crystal; method; remark; intersite standard deviation of the (+1/-1) level position (hydride centres only in the -1 state) [eV]
interstitial H in a-InGaZnO4 cooled at a rate of 3 K ps⁻¹; HSE; "a learned potential made the glass; not checked against measurements; the RPA puts such levels lower in energy"; 0.15